Calculations on an O vacancy with added 2 H (charge +4; 5.3 Å into the amorphous HfO2 from the interface; nearest its centre are O at 2.0 Å, Hf at 2.2 Å and H at 2.3 Å) in a stack of a-HfO₂/a-InGaZnO₄ stack with PBEsol on HSE06 geometries (remark: atoms' shifts narrowly missed their lab check; one small model of the interface; includes a wider rearrangement of the stack; the passivant doesn't stay bonded at the defect) yield an initial-state Hf 4f BE with the defect minus that without it, for one atom 5.6 Å from the defect center of 0.31 eV.

With PBEsol on HSE06 geometries, we obtain for an O vacancy with added N (charge -1; 1.0 Å into the amorphous HfO2 from the interface; nearest its centre are N at 0.0 Å, Hf at 2.0 Å and Hf at 2.0 Å) in a stack of amorphous HfO2 on amorphous InGa3Zn2O8 (remark: atoms' shifts narrowly missed their lab check; one small model of the interface) a defect-induced ΔEB(Hf 4f) (initial state, averaged over 2 atoms 2.0 Å from the defect center) of -0.59 eV, an initial-state Hf 4f BE with the defect minus that without it, for one atom 2.1 Å from the defect center of -0.60 eV, an initial-state O 1s BE with the defect minus that without it, for one atom 2.6 Å from the defect center of -0.26 eV, a defect-induced ΔEB(O 1s) (initial state, averaged over 3 atoms 2.9 Å from the defect center) of -0.29 eV, a defect-induced initial-state O 1s binding-energy shift for one atom 3.1 Å from the defect center (lower-valued of 2 site types at that distance) of -0.25 eV and an initial-state ΔBE(O 1s) due to the defect (single atom, higher ΔBE of 2 site types 3.1 Å from defect center) of -0.17 eV.